Computed values

Cu(111)/NiAl(110) interface (fcc/CsCl structure), bottom-to-top order, 20:9 surface-cell match, maximum strain 2%, 14° twist between close-packed rows of successive crystals / r2SCAN + Landauer transport (remark: this method missed its lab check on sharp joins of pure metals; an idealized interface) / area-normalized resistance 0.364 fΩ m² / average reflection probability R for electrons incident from the lower Cu side 31.4 % / average electron reflection probability on incidence from the upper NiAl 24.5 % / ballistic Landauer conductance per unit area 0.7671 ×10¹⁵ S/m²
L12 Al3Sc(111) / 11 atomic planes of Ta-terminated rock-salt TaN(111) / L12 Al3Sc(111) junction, layers named in order from the bottom, domain matching 4:13:4 in surface cells, strain within 2.1%, close-packed rows offset in azimuth by 14° then 14° relative to the preceding layer, one lead twinned relative to the other / PBEsol + Landauer transport (remark: the same calculation in r2SCAN missed its lab check on sharp joins of pure metals; an idealized interface) / area-normalized resistance 4.20 fΩ m² / mean electron reflectivity 69.3 % / ballistic Landauer conductance per unit area 0.1649 ×10¹⁵ S/m²
(21-31) TB in hcp-Os / r2SCAN + Landauer transport (remark: this method missed its lab check) / area-normalized resistance 1.26 fΩ m² / mean electron reflectivity 60.7 % / ballistic Landauer conductance per unit area 0.4803 ×10¹⁵ S/m²
CsCl-type NiAl(110) / C11b MoSi2(110) junction, bottom-to-top order, 8:5 surface-cell match, maximum strain 1.7%, 24° twist between close-packed rows of successive crystals / PBEsol + Landauer transport (remark: the same calculation in r2SCAN missed its lab check on sharp joins of pure metals; an idealized interface; sensitive to the cell, as the crystal has few channels) / area-normalized resistance 9.91 fΩ m² / average reflected fraction of electrons incident from the lower NiAl crystal 93.4 % / average electron reflection probability on incidence from the upper MoSi2 43.6 % / ballistic Landauer conductance per unit area 0.06916 ×10¹⁵ S/m²
asymmetric 83° grain boundary (0 1 -3)/(-5 6 7) in D022 Al3Ti / PBEsol + Landauer transport (remark: the same calculation in r2SCAN missed its lab check on pure metals' clean boundaries; a form of nearly equal energy has another resistance) / area-normalized resistance 2.45 fΩ m² / mean electron reflectance with the (0 1 -3) grain as the incident side 56.3 % / mean electron reflectance with the (-5 6 7) grain as the incident side 55.2 % / ballistic Landauer conductance per unit area 0.2277 ×10¹⁵ S/m²
Ta-terminated rock-salt TaN(111) barrier layer of 15 atomic planes between fcc Rh(111) leads, layers named in order from the bottom, domain matching 4:3:4 in surface cells, strain within 0.1%, close-packed rows offset in azimuth by 30° then 30° relative to the preceding layer, one lead twinned relative to the other / LAK + Landauer transport (remark: the same calculation in r2SCAN missed its lab check on sharp joins of pure metals; an idealized interface; a lower structure may exist) / area-normalized resistance 1.94 fΩ m² / mean electron reflectivity 81.2 % / ballistic Landauer conductance per unit area 0.4180 ×10¹⁵ S/m²
fcc Ir(111) / 4 atomic planes of fcc Al(111) / fcc Ir(111) junction, listed from the bottom up, strained by up to 2.5%, close-packed rows parallel, the two leads twinned / r2SCAN + Landauer transport (remark: this method missed its lab check on sharp joins of pure metals; an idealized interface; a layer is distorted or partly rebuilt) / area-normalized resistance 1.68 fΩ m² / mean electron reflectivity 75.6 % / ballistic Landauer conductance per unit area 0.4496 ×10¹⁵ S/m²
the C11b WSi2(110) / about 10 Å of melt-quenched TiN / C11b WSi2(110) junction, mean of 3 small samples, listed from the bottom up, close-packed rows parallel / r2SCAN + Landauer transport (remark: this method missed its lab check on sharp joins of pure metals; a learned potential made the glass; sensitive to the cell, as the crystal has few channels) / area-normalized resistance 15.8 fΩ m²